Formula  Case  Theory  Remark  Initial-state Bader charge of Mg (no core hole) [e]  q_Bader(Mg) with the core hole (hole charge included) [e]  CLS_max − CLS_min for Mg 2p3/2 over like atoms (initial state) [eV]
hydroxylated MgO(111), with 13.1 bridging OH per nm²  surface Mg atom (bonded to 5 O, and to F of the adsorbate; 1.1 Å below the adsorbate-free surface's top heavy atom; one of 3 alike) beside reacted CF2 (split into CHFO (with OH from the slab, with no bond to the surface) and F (on Mg)), coverage 1.09 per nm²  r²SCAN on r²SCAN+rVV10 geometries  other products may be lower  1.67  2.33  0.10